First-principles data

Q: What does DFT (PBEsol) give for CsMgBeCl₅ [P1]?
A: The formation energy from the elements is -1.79 eV per atom.

Q: What does HSE06 hybrid DFT give for SrHfO₃ (strontium hafnate) [R-3c] (cell parameters taken from SrTiO₃)?
A: The mean distance to the closest neighbouring atom is 2.063 Å and the ⟨d⟩ from the Hf site to its 6 NNs is 1.987 Å.

Task: estimate the HSE06 hybrid DFT result for Cd2SnO4 [Pbam].
Answer: calculated band gap 2.05 eV

Q: What does DFT (PBEsol) give for Ba3LaO4 [C2/m] (-4.5% biaxial strain in the (001) plane, other dimensions held)?
A: The average DOS within approximately ±0.2 eV of the Fermi level is 0.204 states/eV per atom, the strain energy is 57.57 meV atom⁻¹ and the average of the two in-plane principal stresses (tension taken as positive) is -11.94 GPa.

Q: What does MACE-MPA-0 (machine-learned potential) give for MgZn₅S₃Se₃ [P3m1] (+2.4% (0001) biaxial strain)?
A: The strain energy is 9.222 meV atom⁻¹ and the average of the two in-plane principal stresses (tension taken as positive) is 2.635 GPa.

Q: What does HSE06+D3 give for H₃OI [R3m] (cell parameters taken from H₃OBr)?
A: The mean distance to the closest neighbouring atom is 1.254 Å and the ⟨d⟩ from the I site to its 3 NNs is 2.226 Å.

Task: estimate the DFT (PBEsol) result for In₃GaP₃Sb [R3m] (+3% uniaxial deformation along [1-100], cell otherwise fixed).
Answer: lowest Γ-point phonon frequency excluding acoustic modes (imaginary reported as negative) 38.10 1/cm

Task: estimate the PET-MAD-S 1.6 (machine-learned potential) result for InAl₅P₃Bi₃ [P3m1].
Answer: Hill-averaged shear modulus GH 26.85 GPa, Young's modulus E in the Hill approximation 69.37 GPa, elastic stiffness coefficient c11 89.11 GPa, elastic stiffness coefficient c12 34.75 GPa, elastic stiffness coefficient c13 34.76 GPa and elastic stiffness coefficient c33 116.8 GPa

Q: What does DFT (PBEsol) give for AuRhIn₂ [P4/mmm] (cell parameters taken from IrRhIn₂)?
A: The resistivity–mean free path product in the basal plane is 9.066 10⁻¹⁶ Ω m² and the ρ × λ parallel to the c axis is 11.98 10⁻¹⁶ Ω m².

Task: estimate the DFT (PBEsol) result for Ca₃AuAl₃Si₂ [P-62m].
Answer: atomic volume 19.8 Å³ per atom

Task: estimate the r²SCAN+D3(BJ) result for HfSe5 [Cmcm].
Answer: maximum zone-centre vibrational frequency of the computational cell 299.4 1/cm

Q: What does MACE-MPA-0 (machine-learned potential) give for MgCd₃Se₂S₂ [Cmm2]?
A: The polycrystalline transverse sound velocity is 1.830 km/s and the elastic Debye temperature θD is 203.2 K.